First-principles data

r2SCAN+rVV10 predicts that one Li atom on a free-standing octahedral (1T) HfSe2 monolayer missing one Se atom from the upper face and a nearest Se atom from the lower face (where it lands, in a periodic sheet of 46 atoms) has a HOMO energy relative to the vacuum level on the atom's side of -4.61 eV and an ε_LUMO relative to E_vac on the atom's side of -4.50 eV.